Simulation summary

formula & case & theory & remark & result \\
\hline
SiCl$_2$SiCl$_3$* → SiCl$_3$* + SiCl$_2$* on Si/Ti-terminated Ti$_5$Si$_3$(0001) & - & r²SCAN+rVV10//rev-vdW-DF2 & the same calculation in rev-vdW-DF2 missed its lab check; run without spin, with rev-vdW-DF2's change with spin added; the program warned about an electronic state & activation barrier from the adsorbed reactant 0.41 eV \\
elementary step CHC(O)CHCC* + * → CCCHC(C)O* + H* on Rh(100) & - & r²SCAN+rVV10//rev-vdW-DF2 & the same calculation in rev-vdW-DF2 missed its lab check & activation barrier from the adsorbed reactant 0.73 eV \\
WBr5* → WBr4* + Br* on Cl-precovered, Si-terminated tetragonal WSi2(112) (6.4 Cl/nm²) & cell cross-section 1.24 nm^2 & rev-vdW-DF2 & this method missed its lab check on clean surfaces' barriers; the surface itself rearranges; the layer rearranges into a higher form than its reference, and a lower one may exist; the layer has a lower arrangement that the search missed; may include a further rebuilding of the surface & activation barrier from the adsorbed reactant 0.19 eV \\
splitting of surface-bound SiH$_2$I$_2$ into surface-bound SiHI$_2$ and H on the Ni/Si-terminated (111) face of NiSi already carrying 8.6 CO adsorbates per square nanometer & surface cell area 1.16 nm² & rev-vdW-DF2 & this method missed its lab check on clean surfaces' barriers; the surface itself rearranges; it may split as it lands; the layer rearranges into a higher form than its reference, and a lower one may exist; the barrier may be too low, as DFT didn't follow the whole path & activation barrier from the adsorbed reactant 1.89 eV \\
reaction Ru(acac)3* → Ru(acac)2* + acac* on Al-terminated RuAl(100) precovered with 2.5 CH3 per nm² & 1.61 nm² cell, acac: acetylacetonate & rev-vdW-DF2 & this method missed its lab check on clean surfaces' barriers; DFT didn't follow the whole path & activation barrier from the adsorbed reactant 0.17 eV \\
(CH$_3$)$_3$CNH$_2$* → CH$_3$C(CH$_2$)(CH$_3$)NH$_2$* + H* on Mo(110) already carrying 10.7 × 10¹⁴ F adatoms/cm² & surface cell area 1.12 nm² & optB88-vdW//rev-vdW-DF2 & the same calculation in rev-vdW-DF2 missed its lab check on clean surfaces' barriers; the layer rearranges into a higher form than its reference, and a lower one may exist; the layer has a lower arrangement that the search missed & activation barrier from the adsorbed reactant 1.08 eV \\
Si$_2$Cl$_6$* → 2SiCl$_3$* step on Si-terminated TaSi$_2$(10$\bar{1}$2) + 6.5 Br/nm² & surface cell area 1.53 nm² & r²SCAN+rVV10//rev-vdW-DF2 & the same calculation in rev-vdW-DF2 missed its lab check on clean surfaces' barriers; the surface itself rearranges; the layer rearranges into a higher form than its reference, and a lower one may exist; further bonds break past the saddle & activation barrier from the adsorbed reactant 3.71 eV; energy of the transition state relative to the gas-phase reactant 3.22 eV; energy of the transition state less that on the clean surface, both relative to the gas 2.85 eV \\
the reaction Ir(acac)(CO)2* → Ir(CO)2* + acac* on Ir(111) precovered with 5.0 O per nm² & 1.61 nm² cell, acac: acetylacetonate & r²SCAN+rVV10//rev-vdW-DF2 & the same calculation in rev-vdW-DF2 missed its lab check on clean surfaces' barriers; only an estimate, as no saddle converged & activation barrier from the adsorbed reactant 1.06 eV; energy of the transition state relative to the gas-phase reactant -2.06 eV; energy of the transition state less that on the clean surface, both relative to the gas 0.34 eV \\
the reaction Ru(CH2CHCHCH2)(PhEt)* → Ru(cyclo[C(CHCH3)CHCHCHCHCH])(CH2CHCHCH2)* + H* on Ru(0001) precovered with 3.8 NH per nm² & 1.59 nm² cell, PhEt: ethylbenzene & optB88-vdW//rev-vdW-DF2 & the same calculation in rev-vdW-DF2 missed its lab check on clean surfaces' barriers; a bond is so stretched that an adsorbate may be little more than its pieces & activation barrier from the adsorbed reactant 0.45 eV \\
the reaction CH3CH* → CH3C* + H* on Hf/N-terminated HfN(100) & - & optB88-vdW//rev-vdW-DF2 & the same calculation in rev-vdW-DF2 missed its lab check & activation barrier from the adsorbed reactant 1.44 eV \\
reaction AlF* → Al* + F* on Al-terminated D023-ZrAl3(110) & - & r²SCAN+rVV10//rev-vdW-DF2 & the same calculation in rev-vdW-DF2 missed its lab check & activation barrier from the adsorbed reactant 0.44 eV; energy of the transition state relative to the gas-phase reactant -1.71 eV \\
the reaction SiH3CH3* → SiH2CH3* + H* on Ni-terminated δ-Ni2Si(100) (axes b < a < c) precovered with 7.6 CH3 per nm² & 1.05 nm² cell & optB88-vdW//rev-vdW-DF2 & the same calculation in rev-vdW-DF2 missed its lab check on clean surfaces' barriers; the layer rearranges into a higher form than its reference, and a lower one may exist; the search may have missed a lower arrangement of the layer; getting through the layer probably has a higher barrier & activation barrier from the adsorbed reactant 0.68 eV; energy of the transition state relative to the gas-phase reactant 0.35 eV \\
elementary step AlHI$_2$* → AlHI* + I* on the Al/Cu-terminated θ-CuAl$_2$(101) surface & - & r²SCAN+rVV10//rev-vdW-DF2 & the same calculation in rev-vdW-DF2 missed its lab check & activation barrier from the adsorbed reactant 0.00 eV; energy of the transition state relative to the gas-phase reactant -2.02 eV \\
the reaction OCFO* → CFO* + O* on Cu(111) & - & r²SCAN+rVV10//rev-vdW-DF2 & the same calculation in rev-vdW-DF2 missed its lab check & activation barrier from the adsorbed reactant 1.92 eV \\
CH$_3$CH(CH$_3$)NC(CH$_2$)NCH(CH$_3$)CH$_3$* → CH$_3$CH(CH$_3$)NC(CH$_2$)NC(CH$_3$)CH$_3$* + H* on Al/Cu-terminated η2-CuAl(001) (axes b < c < a) & - & optB88-vdW//rev-vdW-DF2 & the same calculation in rev-vdW-DF2 missed its lab check & activation barrier from the adsorbed reactant 1.24 eV \\
surface SiH$_3$SiH$_2$ splitting into SiH$_3$ and SiH$_2$, all adsorbed, on Ru/Si-terminated CsCl-type RuSi(110) precovered with 8.2 Si per nm² & surface cell area 0.97 nm² & rev-vdW-DF2 & this method missed its lab check on clean surfaces' barriers; the surface itself rearranges; an adsorbed state may be short-lived & activation barrier from the adsorbed reactant 0.14 eV \\
decomposition of adsorbed MoP(PF$_3$)$_3$ to adsorbed MoP(PF$_3$)$_2$ and PF$_3$ over the Mo/N-terminated (001) surface of β-Mo$_2$N & - & RPBE//rev-vdW-DF2 & the program warned about an electronic state; only an estimate, as no saddle converged & activation barrier from the adsorbed reactant 0.79 eV \\
the reaction MoH2(Cp)* → MoH2* + (Cp)* on Si-terminated Mo5Si3(110) & - & RPBE//rev-vdW-DF2 & the saddle has no imaginary mode on a rigid slab; the barrier may be far too high, as the path may not begin at the reactant's lowest pose & activation barrier from the adsorbed reactant 2.61 eV \\
reaction NiCp(NO)* → Ni(cyclo[CCHCHCHCH])(NO)* + H* on Al/Ni-terminated NiAl(110) precovered with 6.4 CH3 per nm² & surface cell area 0.94 nm² & r²SCAN+rVV10//rev-vdW-DF2 & the same calculation in rev-vdW-DF2 missed its lab check on clean surfaces' barriers; the layer rearranges into a higher form than its reference, and a lower one may exist & activation barrier from the adsorbed reactant 2.14 eV; energy of the transition state relative to the gas-phase reactant 0.21 eV; energy of the transition state less that on the clean surface, both relative to the gas 1.19 eV \\
CH$_3$CH$_2$CHC* → CH$_3$CHCHC* + H* on Co/Si-terminated CoSi$_2$(110) & - & r²SCAN+rVV10//rev-vdW-DF2 & the same calculation in rev-vdW-DF2 missed its lab check & activation barrier from the adsorbed reactant 0.68 eV \\
the reaction MoOBr2* → MoOBr* + Br* on Mo/Si-terminated tetragonal MoSi2(110) & - & rev-vdW-DF2 & this method missed its lab check & activation barrier from the adsorbed reactant 0.74 eV \\
the reaction Ti(N(CH3)2)4* → Ti(CH3NCH2)(N(CH3)2)3* + H* on Si-terminated C54-TiSi2(111) precovered with 8.8 Cl per nm² & 1.82 nm² cell & RPBE//rev-vdW-DF2 & the surface itself rearranges; an adsorbed state may be short-lived; only a state on top of the layer, and a chemisorbed one may have been missed; the layer has a lower arrangement that the search missed; the layer rearranges into a higher form than its reference, and a lower one may exist; may include a further rebuilding of the surface; the reactant is unbound in this method, so this means little & activation barrier from the adsorbed reactant 3.27 eV \\
surface reaction SiHCl$_3$* → SiCl$_3$* + H* over IrSi(011), Si-terminated, axes b < a < c, with a preadsorbed Cl density of 7.6 per nm² & surface cell area 1.57 nm² & optB88-vdW//rev-vdW-DF2 & the same calculation in rev-vdW-DF2 missed its lab check on clean surfaces' barriers; the layer rearranges into a higher form than its reference, and a lower one may exist & activation barrier from the adsorbed reactant 1.44 eV; energy of the transition state relative to the gas-phase reactant 0.99 eV; energy of the transition state less that on the clean surface, both relative to the gas 1.44 eV \\
the reaction SiH3N(CH3)2* → N(CH3)2* + SiH3* on Co/Si-terminated CoSi(100) precovered with 4.3 PF3 per nm² & 1.17 nm² cell & rev-vdW-DF2 & this method missed its lab check on clean surfaces' barriers; an adsorbed state may be short-lived; only an estimate, as no saddle converged & activation barrier from the adsorbed reactant 2.01 eV \\